Formula	Case	Functional	Remark	Average bond length for the stretching mode [angstrom]
OH-terminated α-cristobalite SiO2(101) with 4.9 single Si-OH groups per nm²	band of the antisymmetric Mo-Cl stretch of Cl bonded to Mo (the higher in wavenumber of 2 such; one mode per cell) at the reacting site after the step O-MoCl4* + SiH4 → O-MoHCl3* + SiH3Cl (earlier: MoCl5 binds at O-H and loses Cl as HCl), computational cell 1.6 nm² in area	rev-vdW-DF2	the product may have lower forms	2.285